Within DFT (PBEsol), TiMoSi₃C₅ [P3m1] (+2% equibiaxial strain in (0001), other strain components zero) is found to have a calculated bandgap energy of 0.00 eV.